* amorphous SiO$_{2}$ slab carrying 4.1 F atoms per nm² of surface, etch step (*O)SiF3 + CF2(g) → SiF3-CF2-*O (CF2 inserting into the Si-O back bond; once the site has reacted with 2 HF), initial Si coordination: F at 1.56, F at 1.57, F at 1.57, O at 1.60 Å, bond broken: 1.60 Å, lateral cell area 1.45 nm²: transition-state theory on RPBE//r²SCAN+rVV10 (remark: r2SCAN+rVV10 missed its lab check on barriers; one patch of a glass that a learned potential made; one site of one small amorphous model; the surface is metastable, as it has a lower form) decadic logarithm of the barrier-crossing frequency per vacant site in s⁻¹ from the gas at 1 Torr and 25 °C -28.7, decadic logarithm of the barrier-crossing frequency per vacant site in s⁻¹ from the gas at 1 Torr and 250 °C -16.5, decadic logarithm of the barrier-crossing frequency per vacant site in s⁻¹ from the gas at 1 Torr and 600 °C -9.9